According to hybrid DFT (HSE06), a carbon–lithium defect pair (C$_\text{N}$–Li$_\text{Al}$) in AlN (charge 0, spin 1/2, about Cs symmetry, nucleus: N with 1 C at 1.55 Å and 3 Al at 1.87 to 2.04 Å, 1.55 Å from the atom with the most spin) (remark: this charge is never the stable one) has a nitrogen-14 hyperfine interaction tensor eigenvalue closest to zero of -3.77 MHz, a ¹⁴N HFC principal value A$_{ii}$ (second largest in magnitude) of -4.45 MHz, an A(¹⁴N) principal value (largest in magnitude) of 10.8 MHz and a core spin-polarisation contribution to the ¹⁴N Fermi contact term of -4.21 MHz.
At the hybrid DFT (HSE06) level, N on O's site next to O on N's site in Si2N2O (Cmc21) (charge +1, spin 1/2, about C1 symmetry, nucleus: N with 2 Si at 1.66 to 1.70 Å, part of the defect and with the most spin) shows a nitrogen-14 hyperfine interaction tensor eigenvalue closest to zero of -9.22 MHz, a ¹⁴N HFC principal value A$_{ii}$ (second largest in magnitude) of -10.8 MHz, an A(¹⁴N) principal value (largest in magnitude) of 102 MHz and a core spin-polarisation contribution to the ¹⁴N Fermi contact term of -37.2 MHz.